First-principles data

When the (11-20) facet of BaOsCoO₆ in P312 (10.2 Å thin film) is calculated with DFT-r2SCAN, the net magnetization is 0.11 μ_B/atom.
We ran DFT-r2SCAN on the (1 1 0) facet of MgMnAu₂ in P4/mmm (6.8 Å thin film) and found that its specific surface energy is 0.98 J/m2.
When a vanadium-for-Ti substitution in lithium niobate-type MgTiO₃ (1 in every 8 substituted) is calculated with DFT-HSE06 (remark: doubtful: it includes the strain energy of another functional's geometry), the substitutional energy is 2.13 eV.
When the (0 1 0) facet of MgSn₂Sb₂ in Cmc2₁ (8.6 Å thin film) is calculated with DFT-HSE06, the calculated Eg is 0.31 eV.